Simulation summary

Crystal, Case, Method, Remark, Result
interstitial C near the interface of SiO2 on 4H-SiC(11-20), "0.7 Å into the 4H-SiC from interface 2, bonded to 1 C + 3 Si at charge +2, bonded to 1 C + 3 Si at charge -2, Fermi level at the VBM of 4H-SiC, against graphite", HSE, one site in one model; includes a wider rearrangement of the stack; the defect moves or rebonds away from this site; not checked against measurements, E_f (q = 0) 1.52 eV
hydrogen interstitial (H_i) in the vicinity of the Si(001)–SiO₂ interface (structural model 2), "1.2 Å into the Si from interface 1, bonded to 2 Si at charge +1, bonded to 1 O at charge -1, Fermi level at the VBM of Si, against H2 molecules", HISS, "one site in one model; the H stays a proton, with its electrons on the stack's own atoms; not checked against measurements", E_f (q = -1) 1.93 eV
MeCp-precovered Rh(111) (1.9 ligands/nm²) with adsorbed CH₃CH₂O, 1.57 nm² cell, optB88-vdW//rev-vdW-DF2, the same calculation in rev-vdW-DF2 missed its lab check on clean surfaces, "E_form (ref. CH₄(g), H₂O(g), H₂(g)) 1.23 eV"
Ir(CH2CHCHCH2) adsorbed on Ir(100), -, r2SCAN+rVV10//rev-vdW-DF2, the same calculation in rev-vdW-DF2 missed its lab check, "reaction energy of formation from solid iridium, gaseous CH₄ and gaseous H₂ 2.79 eV"
atomic H adsorbed on Si-terminated NiSi2(111) precovered with 13.0 Ni per nm², 1.15 nm² cell, RPBE//rev-vdW-DF2, the same calculation in rev-vdW-DF2 missed its lab check on clean surfaces, formation energy E_f with respect to gaseous H₂ 0.02 eV; ΔΔE_ads vs. clean surface (positive = weaker binding) 0.24 eV
AlH(CH₃) adsorbate on the RhAl(110) slab with mixed Al–Rh termination and a pre-existing adlayer of 3.0 CH₂CHCH₂ units per nm², 1.01 nm² cell, rev-vdW-DF2, this method missed its lab check on clean surfaces, ΔE_f vs. Al(s) and CH₄(g) -1.08 eV
AlClI adsorbed on Al/Cu-terminated θ-CuAl2(101), -, RPBE//rev-vdW-DF2, the same calculation in rev-vdW-DF2 missed its lab check, "formation energy (reference phases: Al(s), HCl(g), HI(g), H₂(g)) -2.44 eV"
O_i near the a-Al₂O₃/a-InGa₃Zn₂O₈ interface, "6.9 Å into the amorphous InGa3Zn2O8 from interface 2, bonded to 2 O at charge +2, bonded to 1 Ga + 2 In at charge -2, Fermi level at the VBM of amorphous InGa3Zn2O8, against O2 molecules", HSE, one site in one model; not checked against measurements, E_f (q = +2) -1.52 eV; E_f (q = +1) -0.32 eV; E_f (q = 0) 1.24 eV
interstitial H near the interface of GeO2 on Ge(001), "0.3 Å into the amorphous GeO2 from interface 1, bonded to 1 O at charge +1, bonded to 1 Ge at charge -1, Fermi level at the VBM of Ge, against H2 molecules", r²SCAN, one site in one model; includes a wider rearrangement of the stack; not checked against measurements, E_f (q = -1) 0.86 eV
V_O near the interface of orthorhombic HfO₂ with its (100) face on amorphous SiO₂, "0.6 Å into the amorphous SiO2 from interface 1, at a site bonded to 1 Hf + 1 Si, Fermi level at the VBM of orthorhombic HfO2, against O2 molecules", HSE, one site in one model; the carrier is trapped on other atoms nearby; not converged with the cell's size; not checked against measurements, E_f (q = -2) 15.86 eV
interstitial H near the interface of SiO2 on relaxed Si0.25Ge0.75(001), "1.0 Å into the amorphous SiO2 from interface 2, bonded to 1 Ge + 1 Si at charge +1, bonded to 1 Si at charge -1, Fermi level at the VBM of Si0.25Ge0.75, against H2 molecules", HISS, one site in one model; not checked against measurements, E_f (q = +1) 0.82 eV; E_f (q = 0) 1.58 eV
N on O's site near the interface of Al2O3 on Al0.25Ga0.75N(0001), "1.1 Å into the amorphous Al2O3 from interface 2, the N face, (000-1), of Al0.25Ga0.75N against Al2O3, at a site bonded to 3 Al, Fermi level at the VBM of Al0.25Ga0.75N, against N2 molecules and O2 molecules", HSE, one site in one model; not checked against measurements, E_f (q = +1) 3.83 eV; E_f (q = 0) 4.77 eV; E_f (q = -1) 6.92 eV